Calculated properties

the reaction Ru(Me-amd)2(CO)2(g) + HCHO(g) → Ru(s) + 2 C2H2(g) + 4 HCN(g) + 3 CO(g) + 6 H2(g) (Me-amd: N,N'-dimethylacetamidinate) was studied in optB88-vdW//rev-vdW-DF2 (remark: this method missed its lab check, putting depositions too far uphill), where its electronic reaction energy equals 14.20 eV, its reaction free energy with each gas at 1 bar (200 °C) equals 3.61 eV, its reaction free energy with each gas at 1 bar (300 °C) equals 1.80 eV and its reaction free energy with each gas at 1 bar (400 °C) equals -0.03 eV.

Within r2SCAN+rVV10//rev-vdW-DF2, the reaction 5 TiI4(g) + 30 SiH2Cl2(g) → Ti5Si3(s) + 20 SiCl3I(g) + 16 H2(g) + 7 SiH4(g) (remark: this method missed its lab check, putting depositions too far uphill) is found to have an electronic reaction energy of 3.73 eV, a reaction free energy with each gas at 1 bar (200 °C) of 0.95 eV, a reaction free energy with each gas at 1 bar (300 °C) of 0.53 eV and a reaction free energy with each gas at 1 bar (400 °C) of 0.08 eV.

Within r2SCAN+rVV10//rev-vdW-DF2, the reaction 8/3 CoAl(s) + Co(tmeda)Cl2(g) → 2/3 AlCl3(s) + 2 AlN(s) + 11/3 Co(s) + 2 C(s) + 4 CH4(g) (tmeda: tetramethylethylenediamine) (remark: this method missed its lab check, putting depositions too far uphill) is found to have an electronic reaction energy of -7.57 eV, a reaction free energy with each gas at 1 bar (200 °C) of -9.66 eV, a reaction free energy with each gas at 1 bar (300 °C) of -10.01 eV and a reaction free energy with each gas at 1 bar (400 °C) of -10.35 eV.

Within RPBE//rev-vdW-DF2, the reaction 1/3 ScSi(s) + SiH3Cl(g) → 1/3 ScCl3(s) + 4/3 Si(s) + 3/2 H2(g) (remark: not checked against measurements) is found to have an electronic reaction energy of -0.63 eV, a reaction free energy with each gas at 1 bar (200 °C) of -0.74 eV, a reaction free energy with each gas at 1 bar (300 °C) of -0.75 eV and a reaction free energy with each gas at 1 bar (400 °C) of -0.77 eV.

the reaction 1/2 [ScCl3]2(g) + 5/2 SiH2Cl2(g) → ScSi(s) + 3/2 SiHCl3(g) + 7/2 HCl(g) was studied in r2SCAN+rVV10//rev-vdW-DF2 (remark: this method missed its lab check, putting depositions too far uphill), where its electronic reaction energy equals 3.98 eV, its reaction free energy with each gas at 1 bar (200 °C) equals 2.92 eV, its reaction free energy with each gas at 1 bar (300 °C) equals 2.71 eV and its reaction free energy with each gas at 1 bar (400 °C) equals 2.51 eV.

the reaction Co(CH2CHCH2)(CO)3(g) + Si2Cl6(g) + 2 H2(g) → CoSi2(s) + 3/2 C2H2(g) + 3 CO(g) + 6 HCl(g) was studied in r2SCAN+rVV10//rev-vdW-DF2 (remark: this method missed its lab check, putting depositions too far uphill), where its electronic reaction energy equals 9.44 eV, its reaction free energy with each gas at 1 bar (200 °C) equals 4.47 eV, its reaction free energy with each gas at 1 bar (300 °C) equals 3.54 eV and its reaction free energy with each gas at 1 bar (400 °C) equals 2.62 eV.

the reaction Mo(N(CH3)2)4(g) + 4 BH3(g) → Mo(s) + 4 BH2N(CH3)2(g) + 2 H2(g) was studied in optB88-vdW//rev-vdW-DF2 (remark: this method missed its lab check, putting depositions too far uphill), where its electronic reaction energy equals -8.02 eV, its reaction free energy with each gas at 1 bar (200 °C) equals -8.22 eV, its reaction free energy with each gas at 1 bar (300 °C) equals -8.29 eV and its reaction free energy with each gas at 1 bar (400 °C) equals -8.37 eV.

Within RPBE//rev-vdW-DF2, the reaction W(C6H6)2(g) + 3 H2(g) → W(s) + C6H6(g) + 3 C2H4(g) (remark: this method missed its lab check, putting depositions too far uphill) is found to have an electronic reaction energy of -2.60 eV, a reaction free energy with each gas at 1 bar (200 °C) of -2.81 eV, a reaction free energy with each gas at 1 bar (300 °C) of -2.94 eV and a reaction free energy with each gas at 1 bar (400 °C) of -3.06 eV.

the reaction NiCp2(g) + 5 AlH3(N(CH3)3)(g) → NiAl3(s) + 2 AlCp(g) + 5 N(CH3)3(g) + 15/2 H2(g) was studied in rev-vdW-DF2 (remark: this method missed its lab check, putting depositions too far uphill), where its electronic reaction energy equals -1.04 eV, its reaction free energy with each gas at 1 bar (200 °C) equals -6.28 eV, its reaction free energy with each gas at 1 bar (300 °C) equals -7.29 eV and its reaction free energy with each gas at 1 bar (400 °C) equals -8.31 eV.

the reaction 2 Al(CH3CH(CH2)CH3)3(g) + 1/2 [Cu(iPr-amd)]2(g) → CuAl(s) + Al(CH3CH(CH2)CH3)2(iPr-amd)(g) + 4 CH3C(CH2)CH3(g) + 2 H2(g) (iPr-amd: N,N'-diisopropylacetamidinate) was studied in rev-vdW-DF2 (remark: this method missed its lab check, putting depositions too far uphill), where its electronic reaction energy equals 0.24 eV, its reaction free energy with each gas at 1 bar (200 °C) equals -3.43 eV, its reaction free energy with each gas at 1 bar (300 °C) equals -4.08 eV and its reaction free energy with each gas at 1 bar (400 °C) equals -4.73 eV.

the reaction TiI4(g) + 7/3 SiH3CH3(g) → TiSi(s) + 4/3 SiI3CH3(g) + 3 H2(g) + CH4(g) was studied in rev-vdW-DF2 (remark: this method missed its lab check, putting depositions too far uphill), where its electronic reaction energy equals -0.44 eV, its reaction free energy with each gas at 1 bar (200 °C) equals -1.30 eV, its reaction free energy with each gas at 1 bar (300 °C) equals -1.46 eV and its reaction free energy with each gas at 1 bar (400 °C) equals -1.63 eV.

the reaction Ni(iPr-dad)2(g) + 2 H2(g) → Ni(s) + 4 C2H4(g) + 4 HCN(g) + 4 CH4(g) (iPr-dad: 1,4-diisopropyl-1,4-diazabutadiene) was studied in r2SCAN+rVV10//rev-vdW-DF2 (remark: this method missed its lab check, putting depositions too far uphill), where its electronic reaction energy equals 6.93 eV, its reaction free energy with each gas at 1 bar (200 °C) equals -0.92 eV, its reaction free energy with each gas at 1 bar (300 °C) equals -2.42 eV and its reaction free energy with each gas at 1 bar (400 °C) equals -3.90 eV.

the reaction Co(Me-amd)2(g) + 7/4 SiH(CH3)3(g) → Co(s) + 7/4 Si(CH3)3(N(C(CH3)(NCH3))(CH3))(g) + 1/4 N2(g) + CH4(g) (Me-amd: N,N'-dimethylacetamidinate) was studied in rev-vdW-DF2 (remark: this method missed its lab check, putting depositions too far uphill), where its electronic reaction energy equals -2.77 eV, its reaction free energy with each gas at 1 bar (200 °C) equals -2.65 eV, its reaction free energy with each gas at 1 bar (300 °C) equals -2.64 eV and its reaction free energy with each gas at 1 bar (400 °C) equals -2.64 eV.

the reaction 9 Ni2Al3(s) + Ni(PF3)4(g) → 4 AlF3(s) + 19 NiAl(s) + 4 AlP(s) was studied in r2SCAN+rVV10//rev-vdW-DF2 (remark: this method missed its lab check, putting depositions too far uphill), where its electronic reaction energy equals -24.06 eV, its reaction free energy with each gas at 1 bar (200 °C) equals -22.79 eV, its reaction free energy with each gas at 1 bar (300 °C) equals -22.53 eV and its reaction free energy with each gas at 1 bar (400 °C) equals -22.26 eV.

the reaction Al(CH3CH(CH2)CH3)3(g) + Ru(C6H6)(chd)(g) → RuAl(s) + 2 C6H6(g) + 3 CH3C(CH2)CH3(g) + 5/2 H2(g) (chd: 1,3-cyclohexadiene) was studied in RPBE//rev-vdW-DF2 (remark: this method missed its lab check, putting depositions too far uphill), where its electronic reaction energy equals -1.22 eV, its reaction free energy with each gas at 1 bar (200 °C) equals -5.61 eV, its reaction free energy with each gas at 1 bar (300 °C) equals -6.39 eV and its reaction free energy with each gas at 1 bar (400 °C) equals -7.17 eV.

the reaction HfCpCl3(g) → 1/4 HfC(s) + 7/2 C(s) + 3/4 HfCl4(g) + 5/4 CH4(g) was studied in RPBE//rev-vdW-DF2 (remark: this method missed its lab check, putting depositions too far uphill), where its electronic reaction energy equals -1.06 eV, its reaction free energy with each gas at 1 bar (200 °C) equals -1.62 eV, its reaction free energy with each gas at 1 bar (300 °C) equals -1.72 eV and its reaction free energy with each gas at 1 bar (400 °C) equals -1.81 eV.